DFT results

Crystal, Space group, Functional, Reflection dip wavelength λ_dip [nm], Reflectance at the dip [%]
Ba2IrPdN, P4/mmm, r²SCAN+rVV10, 720, 44
tetragonal LaAuIn3, "I4mm, No. 107", r²SCAN, 520, 58
monoclinic La4IrPd2, "C2/m, No. 12", r²SCAN, 470, 41
hexagonal CeRhPbH2, "P63/mmc, No. 194", r²SCAN, 570, 30
cubic Sc6Mg2CN, "Fm-3m, No. 225", r²SCAN, 460, 43
triclinic Y3Al2Ge4, "P-1, No. 2", r²SCAN, 420, 51
tetragonal Mg3AgAu2, "P4/mmm, No. 123", r²SCAN, 740, 76
hexagonal Mg3NiAl3Si2, "P-62m, No. 189", r²SCAN, 520, 55
YNiAl2, Cmmm, r²SCAN, 410, 36
orthorhombic Y6Rh5Cu, "Cmmm, No. 65", r²SCAN, 460, 35
cubic La6Sn2ON, "Fm-3m, No. 225", r²SCAN+rVV10, 440, 40
monoclinic Mo2As3, "C2/m, No. 12", r²SCAN, 570, 44